DFT results

| Compound | Case | Functional | Remark | Height of the arsenic atom over the uppermost atoms of the pristine surface [Å] | As off-centering distance [Å] | As–N nearest-neighbour distance [Å] | As–Ta nearest-neighbour distance [Å] | QTAIM charge of As [e] | Largest shift in a host atom's position [Å] |
|---|---|---|---|---|---|---|---|---|---|
| As in place of one Ta atom 0.6 Å below the N-terminated ε-TaN(10-11) surface | As relaxes off the site | rev-vdW-DF2 | metastable, as the impurity lies lower away from the site | 0.27 | 1.13 | 1.90 | 2.72 | 0.23 | 0.23 |